Simulation summary

unsupported 8-cation-layer (100) slab cleaved from ferroelectric o-HfO2 (Pca21), polar axis along c, 2 O per surface replaced by 2 F each, per 25 Å² cell / r²SCAN+rVV10 (remark: the same calculation in HSE06 missed its lab check; the k-mesh can miss a band edge) / ionisation energy I from bulk Ev (mean of top and bottom faces) 9.46 eV
slab model of the monoclinic Hf0.5Zr0.5O2 (-101) surface (P21/c, free-standing, 8 cation layers), alternating planes of hafnium and zirconium, lateral lattice allowed to relax, areas as originally cut, pristine surfaces / one-shot HSE06 on r²SCAN+rVV10 orbitals and geometries (remark: this method missed its lab check; the k-mesh can miss a band edge) / ionisation energy I from bulk Ev (mean of top and bottom faces) 7.58 eV
slab model of the monoclinic ZrO2 (011) surface (P21/c, free-standing, 8 cation layers), NH-for-O exchange at a coverage of 3 per 38 Å² on each surface / r²SCAN+rVV10 (remark: the same calculation in HSE06 missed its lab check; sensitive to the arrangement of H; the k-mesh can miss a band edge) / ionisation energy I from bulk Ev (mean of top and bottom faces) 5.66 eV